Computed values

ordered Mg0.2Zn0.8Se in P3m1, no. 156 / AMSET without the carriers' screening of phonons (r2SCAN's bands fitted to HSE06's, with spin-orbit coupling) / polar optical phonon (POP) fraction of intrinsic electron scattering at 600 K: 97 % / AMSET n-type PF_best/PF_worst at 600 K and the optimal doping for the best axis: 3.9 / n-type PF_max at 600 K (AMSET, best axis): 3.8 μW/(cm K²) / electrical conductivity σ calculated with AMSET for 10¹⁹ cm⁻³ electron doping at 600 K: 126 S/cm / AMSET-calculated mobility at 600 K for an electron concentration of 10¹⁹ cm⁻³: 79 cm² V⁻¹ s⁻¹
half-Heusler LiMgSb / r2SCAN meta-GGA / G: 29 GPa / elastic modulus: 71 GPa
BaYCuSe3 in Cmcm, no. 63 / r2SCAN meta-GGA / calculated direct gap Eg^dir: 1.47 eV
MnFeCo6(101) surface in P4/mmm, no. 123 / r2SCAN meta-GGA / γ_surf: 2.47 J/m2